First-principles data

| crystal | space group | system | functional | remark | result |
|---|---|---|---|---|---|
| Cs2PbCd2Se4 | C2/m | - | r2SCAN meta-GGA | - | hole effective mass (harmonic mean over directions) 1.197 mₑ |
| (001) CrIrCo2 surface | #63 | 6.0-Å-thick slab | r2SCAN meta-GGA | doubtful: it includes the strain energy of another functional's geometry | surface energy σ 2.77 J m⁻² |
| Bi2Sb2S3Te3 | - | neutral vacant S site (Va_S) (next to 1 Bi and 2 Sb) in a sheet, supercell size: 20 atoms | HSE06 hybrid DFT | - | calculated energy gap between occupied and unoccupied states 0.580 eV |
| Ba2Au3Ge | #25 | neutral vacant Au site (Va_Au) (next to 1 Au and 2 Ge), supercell size: 24 atoms | r2SCAN meta-GGA | - | D(E) averaged from about 0.4 eV below to about 0.4 eV above EF 0.535 states/eV per atom |